Computed values

RPBE//rev-vdW-DF2 run on MoO2F2 on F-precovered Mo(110) (10.7 F/nm²), slab area 1.12 × 10⁻¹⁴ cm² per cell (remark: the same calculation in rev-vdW-DF2 missed its lab check on clean surfaces; the layer rearranges into a higher form than its reference, and a lower one may exist; it may split as it lands; the layer has a lower arrangement that the search missed) finished: adsorption energy relative to that on the clean surface (positive = destabilized) = 1.21 eV
optB88-vdW//rev-vdW-DF2 run on CH3CH2OH adsorbed on Ru(0001) precovered with 2.9 CH2CHCH2 per nm², 1.02 nm² cell (remark: the same calculation in rev-vdW-DF2 missed its lab check on clean surfaces; it binds differently on the clean surface) finished: adsorption energy relative to that on the clean surface (positive = destabilized) = 0.19 eV